crystal, symmetry, case, expt., functional, remark, result
Sr2CoTcO6 (100) surface, I4/m, slab thickness = 10.9 Å, -, HSE06, not the ground state; doubtful: it includes the strain energy of another functional's geometry, surface energy 0.57 J/m2
Na2ZnSnS4, I-42m, -, -, LDA, -, volume 23.5 Å³/atom
InGaTe5, Cmc21, -, -, PET-OMAD-S+D3(BJ) (machine-learned potential), -, shear modulus (Hill average) 16.81 GPa; Young's modulus (Hill average) 42.73 GPa; highest zone-centre vibration of the computed cell 229.5 cm⁻¹; energy of mixing from Ga2Te5 and In2Te5 in the Cmc21 structure 3.238 meV/atom; Poisson's ratio (Hill average) 0.271
SrLaScSnO6, R3, -, -, r2SCAN, -, calculated band gap 4.98 eV
Fr4ClBr3, Pm-3m, "Se on the Br site, 1 out of 12", -, PBEsol, -, net spin moment of the cell 1 μB; largest spin moment on one atom 0.809 μB
HfSn4S9Se, Cm, "sheet, 2L", -, r2SCAN+D3(BJ)-ATM, -, electron affinity 5.58 eV
CsNaSe, P4/nmm, "Cd substituting for Na, 1 in 8", -, MS-B86bl, doubtful: it includes the strain energy of another functional's geometry, substitution energy 2.01 eV
Hf2Ti2N3, P-1, "neutral missing N atom (next to 3 Hf and 3 Ti), supercell of 35 atoms", -, r2SCAN+SOC, -, density of states within about 0.4 eV of the Fermi level 0.409 states/eV per atom
Sc4PdCu2Ga, R-3m, "neutral missing Cu atom, supercell of 32 atoms", -, r2SCAN, -, mean outward shift of the defect site's first shell of neighbours -0.008 Å; largest shift of a host atom 0.140 Å
Ga2Al5Sb7, I-4m2, "neutral missing Sb atom (site 4 of 4), 28-atom supercell, elemental reference states", -, HSE06, doubtful: it includes the strain energy of another functional's geometry, formation energy 3.62 eV
Ag5Cu (11-20) surface, P-3m1, slab thickness = 8.5 Å, -, HSE12s, -, calculated band gap 0.00 eV
In2Ga5P6As, P1, "Sn on the In site (next to 2 As and 2 P), 1 out of 4", -, HSE06, -, calculated widest gap near the Fermi level 1.607 eV; calculated gap between filled and empty levels 0.000 eV
rocksalt indium monoarsenide, Fm-3m, "Te on the As site, 1 out of 16", -, HSE06, doubtful: it includes the strain energy of another functional's geometry, substitution energy -0.54 eV
MgSc4Ag (110) surface, P4/mmm, slab thickness = 9.2 Å, -, HSE06, -, density of states within about 0.2 eV of the Fermi level 0.875 states/eV per atom
Cd2STe, P3m1, -, -, HSE06, -, lattice constant a 4.405 Å; lattice constant c 21.56 Å
NiVO4, C2/m, "(001) surface, 12.0 Å film", -, HISS, -, largest spin moment on one atom 1.043 μB
Na2TlFeO4, P2/m, "Sn on the Tl site, 1 out of 4", -, PBEsol+DMFT, -, largest lasting moment of a d shell in the paramagnet 4.776 μB; largest instantaneous moment of a d shell 4.796 μB
HfSnPt2S8, P1, "neutral Cu interstitial defect, 24-atom supercell, elemental reference states", -, r2SCAN+rVV10, doubtful: it includes the strain energy of another functional's geometry, formation energy 0.39 eV
ZrAsS, C2/m, -, -, HSE06, -, density of states within about 0.4 eV of the Fermi level 0.136 states/eV per atom
HfZrN2O, I4mm, -, -, PBEsol0, -, calculated band gap 3.48 eV
WMoSeTe3, Pmm2, "neutral missing Te atom (site 3 of 3), supercell of 24 atoms", -, DD-RSH-CAM, -, calculated widest gap near the Fermi level 0.647 eV; calculated gap between filled and empty levels 0.647 eV
AgSn4Se5, I4/m, "(110) surface, 6.5 Å film", -, r2SCAN, -, work function 4.50 eV
ZrTeS4, C2/m, "sheet, 1 monolayer", -, LDA, doubtful, mean electron effective mass 0.18 m_e
Cu2P, P4/nmm, -, -, PET-MAD-S 1.6 (machine-learned potential), -, elastic constant C44 34.88 GPa; Poisson's ratio (Hill average) 0.369; longitudinal speed of sound in a polycrystal 5.154 km/s; transverse speed of sound in a polycrystal 2.352 km/s; elastic Debye temperature 338.2 K
YZrMo4, F-43m, -, -, HISS+SOC, -, density of states within about 0.4 eV of the Fermi level 0.726 states/eV per atom
SnZnCrSe4, Imma, "Au on the Sn site, 1 out of 4", -, MACE-MPA-0 (machine-learned potential), -, substitution energy 0.98 eV
GeS (germanium(II) sulfide), -, "neutral missing S atom in a sheet, supercell of 32 atoms", -, r2SCAN, doubtful, electron affinity 4.51 eV
CdO, P63/m, -, CdO (phase not stated): optical gap 2.1 eV (table mostly from optical gaps), PBEsol+D3(BJ), -, calculated band gap 0.16 eV
Rb2LiRhBr6 (11-20) surface, P-3m1, slab thickness = 14.5 Å, -, MS1, -, electron affinity 3.98 eV
Ga6AlN2P5, Cm, "Sn on the Ga site (site 3 of 6), 1 out of 12", -, r2SCAN, -, calculated widest gap near the Fermi level 1.207 eV; calculated gap between filled and empty levels 0.000 eV
SnGe2Te3, Cm, "C on the Ge site (site 4 of 4), 1 out of 12", -, HSE06, doubtful: it includes the strain energy of another functional's geometry, substitution energy 4.44 eV
Ti6Ta2Mo, P-3, -, -, r2SCAN+SOC, doubtful: it includes the strain energy of another functional's geometry, formation energy 0.01 eV/atom